formula & symmetry & theory & electron-phonon coupling constant λ & electrons' mean free path at 300 K [nm] & experiment \\
\hline
Mo2RuNi & Cmmm & DFT-r2SCAN & 0.465 & 6.852 & - \\
rock-salt zirconium nitride & Fm$\bar{3}$m, cubic & DFT-r2SCAN & 0.839 & 4.782 & electron–phonon coupling constant 0.67 \\
SrIn$_2$ & Imma, orthorhombic & DFT-r2SCAN & 0.328 & 9.417 & - \\
C54-titanium disilicide & - & DFT-PBEsol & 0.268 & 12.51 & - \\
Ba2ZrTaO6 & Fm-3m & DFT-r2SCAN & 0.202 & 14.04 & - \\
Sc$_2$Si$_3$ & Fdd2, orthorhombic & DFT-r2SCAN & 0.372 & 5.711 & - \\
WSi & P213 & DFT-r2SCAN & 1.125 & 1.572 & - \\
Ti$_2$MoGa$_2$ & C2/m, monoclinic & DFT-r2SCAN & 0.545 & 3.646 & - \\